Simulation summary

According to r2SCAN+rVV10, the band of the Mo-O stretch of O bonded to Mo (one mode per cell) at the reacting site after the step MoO2Cl2 → MoO2Cl* + Cl* on pristine (010) face of beta-Ga<sub>2</sub>O<sub>3</sub> (cell area 1.4 nm²) (remark: other bonds also changed, which the equation doesn't show; the product may have lower forms) has a mean internuclear distance r of the bonds taking part in the stretch of 1.671 Å and a bond-projected interatomic force constant in Cartesian coordinates of 52.8 eV/Å².
According to HISS, V_O with added N near the a-Al<sub>2</sub>O<sub>3</sub>/a-InGaZnO<sub>4</sub> interface (in the amorphous InGaZnO<sub>4</sub>, 0.7 Å away from interface 2) (remark: one site in one model; a metastable level in HSE06; the passivant doesn't stay bonded at the defect; includes a wider rearrangement of the stack; an unsure charge correction; its depth differs with its charge; the same calculation in HSE06 missed its lab check) has a thermodynamic charge-state transition energy (+5/+4) measured from the valence band top of amorphous InGaZnO<sub>4</sub> of 2.23 eV.
At the rev-vdW-DF2 level, the band of the symmetric Mo-F stretch of F bonded to Mo (one mode per cell) at the reacting site after the step O-H* + O-MoF5* → (O)2MoF4* + HF (earlier: MoF6 binds at O-H and loses F as HF) on hydroxylated α-Al2O3(0001), with 15.3 bridging OH per nm² (1.4 nm² cell) (remark: such values missed their lab check in r2SCAN+rVV10; the product may have lower forms; less sure, as it couples to atoms that were held) shows a ν̃_harm of 603 cm⁻¹.
At the r2SCAN-D4//ωB97X-D3(BJ) level, the gas-phase protolysis SiH3N(CH3)2 + (CH3)3CNH2 → SiH2(N(CH3)2)(NHC(CH3)3) + H2 (remark: the same calculation in ωB97M-V missed its lab check on activation energies) shows a ΔH‡(298 K) relative to separated reactants on the singlet surface of 118.4 kJ mol⁻¹.
According to DFT-PBEsol, the band of the O-H stretch of OH bonded to Si (one mode per cell) at the reacting site after the step H2O(g) → OH* + H* (at the two atoms of one dimer (bare Si and bare Ge)) on bare silicon (001) surface with a 2×1 reconstruction (cell area 2.4 nm²) (remark: the product may have lower forms) has a mean internuclear distance r of the bonds taking part in the stretch of 0.973 Å.
According to PBEsol ΔSCF on r2SCAN+rVV10 geometries, a surface Hf atom (bonded to 6 O, and to N of the adsorbate; 1.2 Å below the adsorbate-free surface's top heavy atom) beside intact adsorbed NF3 on hydroxylated monoclinic HfO2(001), with 7.6 bridging OH per nm² (coverage 0.95 per nm²) (remark: its lab check passed, but had no case like this; its calibration, in a metal, may not carry over; at best metastable, as a reacted form is lower; less sure for a transition metal in a compound) has a Hf 4f7/2 core-level binding energy (CLBE, from the surface's pre-adsorption vacuum level, aligned to one measured peak) of 21.04 eV.
At the rev-vdW-DF2 level, the band of the N-C stretch of CH2 bonded to C and N (mixed with the C-C stretch of CH3 bonded to C; the 3rd highest in wavenumber of 4 such; 2 modes per cell) at the reacting site after the step Hf(NEtMe)4 → Hf(NEtMe)3* + NEtMe* on pristine (0001) face of beta-Si<sub>3</sub>N<sub>4</sub> (cell area 1.5 nm²) (remark: the product may have lower forms) shows a mean internuclear distance r of the bonds taking part in the stretch of 1.476 Å.
According to RPBE//rev-vdW-DF2, the reaction Rh(EtCp)(chd)* + O* → Rh(cyclo[CH2CHCHCHCHCH])(EtCp)* + OH* on Rh(100) (chd: 1,3-cyclohexadiene) has a barrier height from the separately adsorbed reactants of 1.21 eV.